Simulation summary

r2SCAN gives the (103) face of Sc3SiS2 (Immm) an E_surf of 0.74 J/m^2. r2SCAN predicts that Zr5Ga2C3 (R-3m) has an elongation ratio of the Wulff shape of 1.14, an ECS flatness of 1, a relative area of the most exposed facet family in the Wulff construction of 44 %, an area-averaged γ of the equilibrium crystal shape (ECS) of 1.93 J/m^2, a formation energy of a 5-nanometer particle of -0.627 eV atom⁻¹ and a Wadell sphericity of the Wulff polyhedron of 0.92. r²SCAN+rVV10 predicts that PbCd2Cl6 (P-31m) has a magnetization M of 0.00 μB per atom. r²SCAN+rVV10 gives the (110) face of A15 Ta3Au an E_surf of 2.98 J/m^2. RPA, on RPBE's structures predicts that the (001) face of NbCuSi2 (P4/nmm) has a RPA adsorption energy of CO of -0.61 eV. r²SCAN+rVV10, averaged at 300 K predicts that Ca2Al2O5 (Ima2) has a direction-averaged hole mass of 1.35 m_0. HSE06 gives Pb2Y2O7 (Fd-3m) a computed lowest direct bandgap of 2.32 eV and a computed band gap with SOC of 2.27 eV. r2SCAN predicts that Ca10AlTi8NbSi10O50 (P-1) has a ρ of 3.58 g cm⁻³, a decomposition energy (negative if stable) of 2 meV atom⁻¹ and a cohesive energy of 6.52 eV atom⁻¹. r2SCAN gives the (310) face of Co3Be5 (Im-3m) (non-spin-polarized) an E_surf of 3.02 J/m^2. revTPSS gives CaScBi (I4/mmm) (remark: the magnetic order is undecided) a maximum local moment m_max of 0.44 μ_B, a saturation magnetisation μ_0M_s of 0.09 T, an unsigned degree of spin polarisation at EF of 49 % and an energy of the lowest non-ferromagnetic order relative to the ferromagnetic state of 5 meV per magnetic atom. r²SCAN+rVV10 gives interstitial O in Hg2ZnSe3 (Cc) a binding energy (BE) of one additional O atom of 0.14 eV, a relaxation volume of one O interstitial of 11.0 Å³ and a Δμ_tot of the cell upon incorporation of a single O atom of 0.00 μ_B. the study of doping limits (r²SCAN, against HSE06's band edges) gives ZnAl2S4 (I-4) a Fermi-level limit for hole doping, measured upward from the top of the valence band of 1.33 eV and an n-type doping limit below the conduction band minimum of 0.59 eV. r2SCAN predicts that the (010) face of Sc5AsSe4 (Immm) has an E_surf of 0.54 J/m^2. r2SCAN predicts that Ti3Pb (P63/mmc) has an elongation ratio of the Wulff shape of 1.18, an ECS flatness of 1, a relative area of the most exposed facet family in the Wulff construction of 46.8 %, an area-averaged γ of the equilibrium crystal shape (ECS) of 1.35 J/m^2, a formation energy of a 5-nanometer particle of 0.067 eV atom⁻¹ and a Wadell sphericity of the Wulff polyhedron of 0.94. r2SCAN predicts that SrPr7Nb8O32 (C2) has a volume per atom of 13.7 Å^3/atom. r2SCAN predicts that Hf36Si17C18Sb (P-6m2) has a shear modulus G of 113 GPa and an elastic modulus of 277 GPa. r²SCAN+U gives Gd3MoO7 (P212121) a maximum local moment m_max of 6.86 μ_B, a saturation magnetisation μ_0M_s of 0.00 T and an energy of the lowest non-ferromagnetic order relative to the ferromagnetic state of -3 meV per magnetic atom. r²SCAN+rVV10 gives the (001) face of CsLa2CuSe4 (Cmcm) an E_surf of 0.52 J/m^2. r2SCAN gives NpRhGa5 (P4/mmm) a heat of formation of -0.57 eV atom⁻¹. r²SCAN+rVV10 predicts that Ba2AlTe4 (P21/m) has a ρ of 5.29 g cm⁻³, a decomposition energy (negative if stable) of 17 meV atom⁻¹, a cohesive energy of 4.03 eV atom⁻¹ and a D(EF) of 0.07 per eV per atom. r2SCAN gives CdSnSbAs (Cc) a bulk modulus K of 48 GPa. r2SCAN gives the (100) surface of OsAsSe (P21/c) an E_surf of 0.96 J/m^2. r2SCAN predicts that the (100) face of SrPd2Ga3 (Cmcm) (remark: on the SrGa side of (100), S nearest to Sr, H to Ga) has a DFT-r2SCAN reaction barrier for H2S dissociation from the adsorbed molecular precursor of 0.06 eV and a r2SCAN transition-state energy for H2S dissociation of -0.506 eV. r²SCAN+rVV10 predicts that La3Se4 (I-43d) has a direction-averaged CLTE at 300 K (full QHA with r2SCAN) of 16.8 ×10⁻⁶ K⁻¹ and a proportion of the positive part of the thermal expansion coefficient α at 300 K cancelled by phonons with Grüneisen parameter γ < 0, from the r2SCAN functional of 0.00 %. LDA gives LaCu4Al2 (Pnma) a heat of formation of -0.32 eV atom⁻¹. r2SCAN predicts that the (001) face of BaAu2As4 (Fddd) has an ionization potential (IP) of 2.75 eV. r2SCAN predicts that Sr3WO6 (P21/c) has an electronic contribution to the dielectric constant from r2SCAN of 3.91. r²SCAN+rVV10 gives BiInO2 (R-3m) a magnetization M of 0.00 μB per atom. r²SCAN+rVV10 predicts that Ba2In2Bi3 (C2/m) has an elongation ratio of the Wulff shape of 1.01, an ECS flatness of 1.228, a relative area of the most exposed facet family in the Wulff construction of 16 %, an area-averaged γ of the equilibrium crystal shape (ECS) of 0.49 J/m^2, a formation energy of a 5-nanometer particle of -0.554 eV atom⁻¹ and a Wadell sphericity of the Wulff polyhedron of 0.94. HSE06, as a correction to r²SCAN+rVV10 predicts that the (010) surface of monoclinic Cu2SiS3 (Cc) has an ionisation potential at the HSE06 level of 5.98 eV and a HSE06 electron affinity of the most stable surface of 3.45 eV. r2SCAN predicts that KMg3Ga8 (P3m1) has a heat of formation of -0.03 eV atom⁻¹. r²SCAN+rVV10, against HSE06's band edges gives Hf on Sr's site in SrIn2Te2Se2 (Cccm) a defect acceptor level above the valence band edge of 1.75 eV and a distance of the deepest charge transition level from the closer band edge of 0.93 eV.